Calculated properties

| formula | space group | case | functional | remark | electron band mass [m_e] |
|---|---|---|---|---|---|
| NaBiZr2O6 | P4/mmm | - | rSCAN | - | 0.44 |
| ordered W$_{0.5}$Mo$_{0.5}$Te$_2$ | Pmmn | ε_[001] = -0.75%, uniaxial | PBE | doubtful | 0.54 |